First-principles data

* Ru2SiP (space group P4/mmm): PBEsol bulk modulus 271 GPa
* La1 Li2 Sc1 Te4 (space group P2/m): PBEsol calculated band gap 0.7 eV
* Al2 In1 N6 Sc3 (space group P-3m1): PET-OMAD-S (machine-learned potential) volume 10 Å³/atom
* H1 Ni1 Rb1 (space group Cmcm): PBEsol+DMFT largest lasting moment of a d shell in the paramagnet 0.148 μB, largest instantaneous moment of a d shell 0.884 μB, mass enhancement of the quasiparticles 1.611